Au₃CuSc₄ (space group R-3m) / r²SCAN / optical absorption per unit volume of a small spherical particle in water between 400 and 700 nm: 26 μm²/μm³ / optical absorption per unit volume of a small spherical particle in water between 700 and 1350 nm: 9.1 μm²/μm³
PdNiGe (space group P4/nmm) / r²SCAN / optical absorption per unit volume of a small spherical particle in water between 400 and 700 nm: 16 μm²/μm³ / optical absorption per unit volume of a small spherical particle in water between 700 and 1350 nm: 4.3 μm²/μm³
IrLa₄PTe₂ (space group P2/m) / r2SCAN+rVV10 / optical absorption per unit volume of a small spherical particle in water between 400 and 700 nm: 8.1 μm²/μm³ / optical absorption per unit volume of a small spherical particle in water between 700 and 1350 nm: 5.5 μm²/μm³
BaPtGa3 (space group Cmcm) / r²SCAN / optical absorption per unit volume of a small spherical particle in water between 400 and 700 nm: 21 μm²/μm³ / optical absorption per unit volume of a small spherical particle in water between 700 and 1350 nm: 5.0 μm²/μm³
Zn₅Ag₅Ba₂ (space group Pmmm) / r²SCAN / optical absorption per unit volume of a small spherical particle in water between 400 and 700 nm: 25 μm²/μm³ / optical absorption per unit volume of a small spherical particle in water between 700 and 1350 nm: 3.8 μm²/μm³
Sn₂AuAgSr (space group I-4m2) / r²SCAN / optical absorption per unit volume of a small spherical particle in water between 400 and 700 nm: 15 μm²/μm³ / optical absorption per unit volume of a small spherical particle in water between 700 and 1350 nm: 10 μm²/μm³
InZn₂Pd₂ (space group P4/mbm) / r²SCAN / optical absorption per unit volume of a small spherical particle in water between 400 and 700 nm: 19 μm²/μm³ / optical absorption per unit volume of a small spherical particle in water between 700 and 1350 nm: 6.1 μm²/μm³
InBi₃Ag₃Se₈ (space group R-3m) / r2SCAN+rVV10 / optical absorption per unit volume of a small spherical particle in water between 400 and 700 nm: 7.5 μm²/μm³ / optical absorption per unit volume of a small spherical particle in water between 700 and 1350 nm: 1.9 μm²/μm³